Calculated properties

Q: What does r²SCAN+rVV10 give for the 12-cation-layer unsupported (110) slab of anatase TiO2 (space group I41/amd) (HF adsorbed on both faces, 1 per 25 Å² on each) (remark: not checked against measurements; sensitive to the arrangement of H)?
A: The abs(E_vac(top face) − E_vac(bottom face)) is 0.01 eV and the change in ionization potential relative to the bare film (from the bulk VBM, averaged over both surfaces) is 1.93 eV.